IrPt₄Pd₃ (space group I4/mmm, no. 139) was studied in PBEsol (remark: without LO-TO splitting), where its highest zone-center phonon equals 217 cm-1.